Computed values

crystal & space group & functional & remark & result & experimental value \\
\hline
Mg$_2$Cd$_5$Se$_2$Te$_5$ & R3m & HSE06 & - & theoretical smallest direct gap 1.299 eV & - \\
InGaAlN$_3$ & P3m1 & PET-OMAD-S (machine-learned potential) & without LO-TO splitting & top optical phonon 733 cm⁻¹ & - \\
LaRh$_2$B$_2$C & I4/mmm & r²SCAN-L & - & density of states within about 0.2 eV of the Fermi level 0.365 states/eV per atom & - \\
zinc-blende MgSe & F-43m & WC & - & theoretical band gap 2.5 eV & band gap = 4.05 eV (zinc blende, 300 K) \\
Gd$_2$MnFe$_2$ & Immm & PBEsol & - & net moment 2.6 μB per atom & - \\
ordered CdS$_{0.2}$Se$_{0.8}$ & R3m & optB88-vdW & - & volume 29 Å³ per atom & - \\
Fe$_2$Ni$_2$Tl & R-3m & PBEsol & without LO-TO splitting & top optical phonon 230 cm⁻¹ & - \\
KBa$_2$BiO$_5$ & Immm & MACE-MPA-0 (machine-learned potential) & without LO-TO splitting & top optical phonon 545 cm⁻¹ & - \\